{"formula": "(210)-oriented NaCl-type lithium bromide surface", "xc": "r2SCAN", "specific surface energy [J/m2]": 0.23}
{"formula": "(10-11)-oriented rhombohedral Mn4ScTi surface", "sg": "R3m, no. 160", "xc": "r2SCAN", "specific surface energy [J/m2]": 2.04}
{"formula": "(112)-oriented tetragonal Ga2KSbSe2 surface", "sg": "P-4m2, no. 115", "xc": "r2SCAN+rVV10", "specific surface energy [J/m2]": 0.42}
{"formula": "(110)-oriented monoclinic Fe2O4Sr surface", "sg": "P21, no. 4", "xc": "r2SCAN+U", "specific surface energy [J/m2]": 1.07}
{"formula": "MnN", "sg": "F-43m", "case": "(111) surface", "xc": "r2SCAN", "specific surface energy [J/m2]": 1.23}
{"formula": "NaAgF2", "sg": "P3m1", "case": "(11-20) surface", "xc": "r2SCAN", "specific surface energy [J/m2]": 0.34}
{"formula": "(01-15)-oriented rhombohedral Ac2AgAs2MgSb surface", "sg": "R3m, no. 160", "xc": "r2SCAN+rVV10", "remark": "may be polar", "specific surface energy [J/m2]": 0.68}
{"formula": "HfTi4Mn2", "sg": "R-3m", "case": "(11-23) surface", "xc": "r2SCAN", "specific surface energy [J/m2]": 1.97}
{"formula": "(104)-oriented tetragonal Fe3Ge4RhY2 surface", "sg": "P-4m2, no. 115", "case": "without spin polarization", "xc": "PBEsol", "specific surface energy [J/m2]": 1.68}
{"formula": "(021)-oriented orthorhombic IrMn2Rh surface", "sg": "Cmmm, no. 65", "xc": "r2SCAN", "specific surface energy [J/m2]": 2.22}
{"formula": "Sc3HfFePd3Sb4", "sg": "R3m", "case": "(11-23) surface", "xc": "r2SCAN+rVV10", "specific surface energy [J/m2]": 1.62}
{"formula": "Ba2AuSb", "sg": "Fm-3m", "case": "(321) surface", "xc": "r2SCAN+rVV10", "specific surface energy [J/m2]": 0.66}
{"formula": "(100)-oriented orthorhombic InNb2SnV4 surface", "sg": "Pmmn, no. 59", "xc": "r2SCAN", "specific surface energy [J/m2]": 1.83}
{"formula": "(112)-oriented scheelite lutetium vanadate surface", "xc": "r2SCAN", "specific surface energy [J/m2]": 1.06}
{"formula": "(001)-oriented tetragonal Cu2GeS6Sb2 surface", "sg": "I-42m, no. 121", "xc": "r2SCAN+rVV10", "specific surface energy [J/m2]": 0.43}
{"formula": "(11-1)-oriented monoclinic Be3Mn12Nb8Zn surface", "sg": "P2/m, no. 10", "case": "without spin polarization", "xc": "PBEsol", "specific surface energy [J/m2]": 3.24}